Compound  System  Theory  Maximum displacement of the membrane atoms [Å]  Total spin moment M$_{s}$ [μ_B]
one H2O molecule on free-standing monolayer h-BN with a triangular 16-atom hole (ten B and six N) whose 12 rim atoms are replaced by O  the relaxed defect's two sides differ, and one is called the upper, in its physisorption well on the upper side  r²SCAN+rVV10  0.10  0.00